DFT results

layered hexagonal AlN co-doped with 16.7 cat% Zn and 16.7 cat% Zr, held flat, clamped to the wurtzite phase's (0001) plane at +1% biaxial strain, one quasi-random Al32Zn8Zr8N48 cell
functional: HSE06 on r2SCAN+rVV10 geometries
remark: not checked against measurements
anion-aligned VBM shift from the wurtzite film: 0.65 eV
conduction band minimum relative to that of the wurtzite film, aligned at the anions: -0.54 eV